Calculated properties

| formula | space group | case | functional | remark | result | experiment |
|---|---|---|---|---|---|---|
| trigonal YScCu₂Sn₂ | P3m1 | 119Sn Mössbauer spectrum | DFT-r2SCAN | - | mean isomer shift against CaSnO3 or SnO2 1.64 mm/s | - |
| monoclinic K₂Sc₂SnS₆ | C2/m | - | r²SCAN+rVV10 | - | energy of formation -1.64 eV/atom | - |
| monoclinic Sr₂DySbO₆ | P2₁/c | - | DFT-r2SCAN | 4f levels left out | energy above hull 0.0 meV/atom; density 6.56 g/cm³; formation energy with spin-orbit coupling -2.947 eV/atom | Sr2DySbO6 (tetragonal): density = 6.64 g/cm³ |
| orthorhombic Sr₂SnO₄ | Cmce | - | DFT-r2SCAN | - | hole mass (along b) 3.6 m_e; hole mass (along c) 7.3 m_e; hole mass (along a) 8.2 m_e | - |
| hexagonal SrMnGe₃ | P6₃/mmc | - | DFT-r2SCAN | - | states at the Fermi level per eV per atom of its element (Sr 4d) 0.12; states at the Fermi level per eV per atom of its element (Mn 3d) 0.53; states at the Fermi level per eV per atom of its element (Ge 4s) 0.044; states at the Fermi level per eV per atom of its element (Ge 4p) 0.19 | - |
| hexagonal LaPdZn | P6₃/mmc | - | DFT-r2SCAN | - | electrons per atom (filled shells, La 5d) 2.3; band centre from the Fermi level (filled shells, La 5d) -2.20 eV; electrons per atom (filled shells, La 4f) 0.2; band centre from the Fermi level (filled shells, La 4f) -1.83 eV; electrons per atom (filled shells, Pd 4d) 9.4; band centre from the Fermi level (filled shells, Pd 4d) -3.21 eV | - |
| tetragonal Nb₅VRu₄ | P4/mmm | 99Ru Mössbauer spectrum | DFT-r2SCAN | - | mean isomer shift against Ru metal 0.04 mm/s | - |
| orthorhombic C₁₂H₁₈AgN₅O₃S | Pmn2₁ | - | r²SCAN+rVV10 | - | energy of formation -0.19 eV/atom | - |
| tetragonal ordered Ba₀.₈₇₅Sr₀.₁₂₅TiO₃ | I4mm | - | DFT-HSE06 | - | computed band gap 3.32 eV | - |
| hexagonal Zr₆PdSn₂ | P6̄2m | - | DFT-r2SCAN | - | energy of formation -0.52 eV/atom | - |
| SrSbO2Te | Cmcm | - | DFT-r2SCAN | - | bulk over shear modulus 2.60; longitudinal sound speed 3.53 km/s; transverse sound speed 1.78 km/s; mean sound speed 1.99 km/s; Debye temperature 209 K; minimum lattice thermal conductivity 0.49 W/(m K) | - |
| tetragonal CaAu₂Zn₄ | P4₂/mnm | - | DFT-r2SCAN | - | volume 17.8 Å³/atom | - |
| MgBr2·H2O | Pnma | - | r²SCAN+rVV10 | - | field gradient Vzz (Mg) -1.35 ×10²¹ V/m²; field gradient's asymmetry (Mg) 0.17; quadrupole coupling size (Mg) 6.50 MHz; highest NQR line (Mg) 1.94 MHz; field gradient Vzz (O) -15.9 ×10²¹ V/m²; field gradient's asymmetry (O) 0.65 | - |
| hexagonal Ni₆Si₂B | P6̄2m | - | DFT-r2SCAN | - | mean Bader charge (Ni) -0.11 e; mean Bader charge (Si) 0.45 e; mean Bader charge (B) -0.24 e | - |
| hexagonal LaNi₂Zn₃ | P6/mmm | - | DFT-r2SCAN | - | states at the Fermi level per eV per atom of its element (La 5d) 1.27; states at the Fermi level per eV per atom of its element (La 4f) 0.092; states at the Fermi level per eV per atom of its element (Ni 3d) 0.65; states at the Fermi level per eV per atom of its element (Zn 3d) 0.015 | - |
| Rb3NbPoSe3 | R3m | - | r²SCAN+rVV10 | - | band centre from the valence band top (filled shells, Se 4p) -1.42 eV | - |
| tetragonal V₂Rh₂Au | P4/mbm | - | DFT-r2SCAN | - | net moment 0.00 μB/atom | - |
| triclinic C₃₂H₂₆N₂O₄ | P1̄ | - | r²SCAN+rVV10 shifted to the HSE06 gap | - | refractive index at 589 nm (at 12° from a) 1.43; refractive index at 589 nm (at 25° from b) 2.20; refractive index at 589 nm (at 4° from c) 2.41 | - |
| rhombohedral CaGeSi | R3m | - | DFT-HSE06 | - | computed band gap 0.00 eV | - |
| cubic MgNbIrZn | F4̄3m | - | DFT-HSE06 | - | computed least direct gap 1.00 eV; computed band gap with spin-orbit coupling 0.39 eV; computed least direct gap with spin-orbit coupling 0.96 eV | - |
| orthorhombic Pd₃Bi₂Sb | Cmcm | - | DFT-r2SCAN | - | mean Bader charge (Pd) -0.42 e; mean Bader charge (Bi) 0.43 e; mean Bader charge (Sb) 0.39 e | - |
| Na2TmWO4(PO4) | Ibca | - | DFT-r2SCAN | 4f levels left out | energy above hull 22 meV/atom; density 5.08 g/cm³; formation energy with spin-orbit coupling -2.772 eV/atom | - |
| orthorhombic Mn₃FeGe₂ | Ibam | - | DFT-r2SCAN | - | nearest neighbours (Mn–Ge) 2.50 Å; nearest neighbours (Fe–Ge) 2.51 Å | - |
| cubic WCrAl₂ | F4̄3m | - | DFT-HSE06 | - | computed band gap 0.00 eV | - |
| V5CrMn6 | Immm | - | DFT-r2SCAN | - | log moment slope with log volume 1.45; hydrostatic bulk modulus 90.3 GPa | - |
| monoclinic Hg₂TcO₂F₄ | C2/m | - | r²SCAN+rVV10 | - | electron density of states mass 1.9 m_e; effective density of conduction states at 300 K 6.8e+19 per cm³; distance to the next conduction band of its spin 0.00 eV; hole mass 3.0 m_e; hole density of states mass 4.4 m_e; effective density of valence states at 300 K 2.3e+20 per cm³ | - |
| rhombohedral Nb₇Mn₆ | R3̄m | - | DFT-r2SCAN | - | log moment slope with log volume 2.01; hydrostatic bulk modulus 133 GPa | - |
| cubic Li₄CrF₇ | F4̄3m | - | r²SCAN+U | - | site moments (Cr) 2.44 μB | - |
| hexagonal TcRu₃ | P6₃/mmc | - | DFT-r2SCAN | - | permittivity at 633 nm (ε1) 19; permittivity at 633 nm (ε2) 49 | - |
| Fe2HCl6 | P-1 | - | r²SCAN+U+rVV10 | - | mean Bader charge (Fe) 1.44 e; mean Bader charge (H) 0.40 e; mean Bader charge (Cl) -0.55 e | - |
| monoclinic La₄Sb₃Se | P2/c | - | r²SCAN+rVV10 | - | field gradient Vzz (Se) 0.86 ×10²¹ V/m²; field gradient's asymmetry (Se) 0.85 | - |
| tetragonal ScRhAu₂ | I4̄m2 | - | DFT-r2SCAN | - | wavelength (dip in reflectance) 520 nm; reflectance (dip in reflectance) 47 % | - |